DFT results

Within r2SCAN meta-GGA, the hexagonal Al1 Co3 Hf2(10-10) surface (P63/mmc, no. 194) (8.7-Å-thick slab) (remark: doubtful: the cells may be in different spin or electronic states, so their differences needn't come from the stated change) is found to have a work function of 3.92 eV.
Within r2SCAN meta-GGA, Mn3Co3Si2 (R3m) is found to have a magnetization M of 1.75 μ_B/atom.